Calculated properties

Within PET-OMat-S (machine-learned potential), orthorhombic Ag2Al2Co [Imm2] is found to have a min. optical phonon freq. at Γ (imag. as negative) of 95.08 cm⁻¹.
Within EAM (force field), tetragonal Ag3Ni4 [I4/mmm] is found to have a min. optical phonon freq. at Γ (imag. as negative) of 62.41 cm⁻¹.